| formula | symmetry | case | theory | remark | isotropic ⁷³Ge hyperfine constant [MHz] | ⁷³Ge dipolar hyperfine constant T (A∥ = a<sub>iso</sub> + 2T) [MHz] |
|---|---|---|---|---|---|---|
| diamond-cubic Ge | Fd-3m | interstitial Cr, at the measured lattice, charge +1, spin 5/2, about Td symmetry, nucleus: Ge with 4 Ge at 2.45 Å, 6.19 Å from the atom with the most spin, mean of 12 alike | DD-PBE0 on HSE06 geometries | the isotropic part lacks core polarization | -0.64 | -0.03 |